Simulation summary

At the ωB97X-D3(BJ) level, gaseous TaCl5(C2H4) (name: pentachloro(ethylene)tantalum) shows a widest Cl–Ta–Cl angle of 170 degrees.